Compound, Symmetry, Functional, Result
Ag2Cr3SbS8, R-3m, r2SCAN meta-GGA, "first moment of the normalized phonon density of states 223 cm^-1; θ_D (from mean phonon frequency) 428 K; width of the widest forbidden frequency range between phonon bands 0 cm^-1; E_ZPE 41.5 meV atom⁻¹; constant-volume specific heat (Cv, 298 K) 0.417 J/g·K"
Cs2PdBi2, Cmcm, r2SCAN+rVV10, Cs phonon band center 52 cm^-1; Pd phonon band center 103 cm^-1; Bi phonon band center 72 cm^-1
WMoTe2Se2, P3m1, r2SCAN+rVV10, rms displacement of W along c at 298 K 0.066 angstrom; u_rms of W perpendicular to c at 298 K 0.072 angstrom; rms displacement of Mo along c at 298 K 0.069 angstrom; u_rms of Mo perpendicular to c at 298 K 0.072 angstrom; rms displacement of Te along c at 298 K 0.074 angstrom; u_rms of Te perpendicular to c at 298 K 0.077 angstrom
Sr2Ge, Fm-3m, r2SCAN meta-GGA, static relative permittivity 16.2